Calculated properties

When monoclinic Sc₃Ga₂N₅ (space group C2/m) ((010)-plane biaxial strain: +3%) is calculated with DFT-PBEsol (remark: doubtful), the electron effective mass is 0.44 mₑ.
We ran DFT (LDA) on monoclinic SnBr₂I₂ (space group C2/c) (at 1.5 GPa) (remark: doubtful) and found that its electron effective mass is 0.60 mₑ.
When rhombohedral W₂Ca₆N₆O (space group R-3) (at 9 GPa) is calculated with r2SCAN+rVV10, the electron effective mass is 1.35 mₑ.
We ran DFT-HSE06 on Al₂MgO₄ spinel (space group Fd-3m) ((110)-plane biaxial strain: -1%) and found that its electron effective mass is 0.39 mₑ.
When tetragonal CSe₂ (space group P4₂/mnm) is calculated with DFT (LDA) (remark: doubtful), the electron effective mass is 1.39 mₑ.
We ran SCAN on rhombohedral CaBa₄Te₅ (space group R-3m) and found that its electron effective mass is 0.38 mₑ.
When monoclinic TiZrSnSe₆ (space group Cm) is calculated with r2SCAN+rVV10 (remark: doubtful: the gap is so narrow that the bands may be inverted), the electron effective mass is 0.56 mₑ.
When monoclinic Se (space group C2/c) (at 2 GPa) is calculated with TASK, the electron effective mass is 0.27 mₑ.
We ran r2SCAN+D3(BJ) on triclinic C₄H₈N₃O₄As (space group P1) (at 1 GPa) (remark: doubtful) and found that its electron effective mass is 4.33 mₑ.
When monoclinic Ca₃Se₂S (space group Pm) is calculated with DFT-r2SCAN, the electron effective mass is 0.35 mₑ.
When orthorhombic NiCdO₂ (space group Pmmm) is calculated with DFT-r2SCAN, the electron effective mass is 0.22 mₑ.
When unstrained CdSe (P63mc) is measured, the electron mass is 0.13 m_e (at Γ). When wurtzite CdSe (space group P6₃mc) (uniaxial strain ε = -1.2% along [1-100]) is calculated with DFT-r2SCAN, the electron effective mass is 0.10 mₑ.
When tetragonal PH₄Br (space group P4/nmm) is calculated with HSE06+D3, the electron effective mass is 0.46 mₑ.
We ran DFT-PBEsol on MgCd2Zn2O5 (space group P1) (-3% biaxial strain in the (001) plane, other dimensions held) (remark: doubtful: it relaxed to a cell whose proportions differ from the given one's by over 8%) and found that its electron effective mass is 0.13 mₑ.
We ran DFT-r2SCAN on tetragonal Li₄Rb₃KTe₄ (space group I4mm) and found that its electron effective mass is 0.26 mₑ.
We ran DFT-PBEsol on MgTiS3 (space group C2/c) (on the lattice of MgSiS3) and found that its electron effective mass is 1.97 mₑ.
We ran rSCAN on tetragonal TeCl₄ (space group I4₁/amd) and found that its electron effective mass is 1.35 mₑ.
We ran HSE06+D3(BJ) on C6H8N2O2S (space group P21/c) (remark: doubtful) and found that its electron effective mass is 1.80 mₑ.
We ran DFT (LDA) on CdZn4Se3Te2 (space group Cm) (+0.8% biaxial strain in the (001) plane) and found that its electron effective mass is 0.06 mₑ.
When rhombohedral TiMn₂ZnO₆ (space group R3) is calculated with DFT-HSE06 (remark: doubtful), the electron effective mass is 2.48 mₑ.
When TiAs2O6F2 (space group P-3m1) (on the lattice of TiP2O6F2) is calculated with HSE06+D3, the electron effective mass is 0.95 mₑ.
We ran DFT-r2SCAN on hexagonal CuRbSe (space group P6₃/mmc) and found that its electron effective mass is 0.12 mₑ.
When monoclinic KCs₂HS₂O₈ (space group C2/m) (constrained to the Cs₂KHSe₂O₈ lattice) is calculated with DFT-HSE06, the electron effective mass is 0.51 mₑ.
We ran DFT (LDA) on rhombohedral ZnYPS (space group R-3m) (remark: doubtful) and found that its electron effective mass is 0.39 mₑ.
When orthorhombic Zn₂PbMgTe₄ (space group Amm2) (constrained to the MgCdZn₂Te₄ lattice) is calculated with DFT-HSE06, the electron effective mass is 0.20 mₑ.
When rhombohedral AlInO₃ (space group R3c) ((0001)-plane biaxial strain: -0.5%) is calculated with DFT-r2SCAN, the electron effective mass is 0.32 mₑ.
We ran DFT-r2SCAN on monoclinic CrW₃O₁₂ (space group Cm) (remark: doubtful: the cells may differ in a second way, such as a distortion that only some of them made, so their differences needn't come from the stated change) and found that its electron effective mass is 0.93 mₑ.
We ran DFT-PBEsol on rhombohedral TiZrMg₂O₆ (space group R3) ((11-20)-plane biaxial strain: -1.2%) (remark: doubtful) and found that its electron effective mass is 3.72 mₑ.
We ran PBEsol+D3(BJ) on rhombohedral Bi₂CdS₄ (space group R-3m) ([1-100] axis strained by +1.5%, remaining dimensions unchanged) and found that its electron effective mass is 0.17 mₑ.
When orthorhombic SnHf₂GeO₈ (space group Cmmm) is calculated with DFT (LDA), the electron effective mass is 0.34 mₑ.
When trigonal BaGe₂Te₃ (space group P-3m1) is calculated with DFT-PBEsol, the electron effective mass is 0.21 mₑ.
When triclinic CH₃N₃O₂Se (space group P-1) is calculated with rVV10, the electron effective mass is 2.68 mₑ.